formula & case & method & remark & removal energy at the easiest site found, with any ligands taken from the surface [eV] \\
\hline
H-covered Si(100) at 13.5 H atoms/nm², starting from the clean p(2×2) buckled-dimer surface & removal of one surface atom as SiH3(g), 1.18 nm² surface cell & RPBE//r2SCAN+rVV10 & not checked against measurements; a rebuilt layer, which a real surface needn't reach; an upper bound & 2.61 \\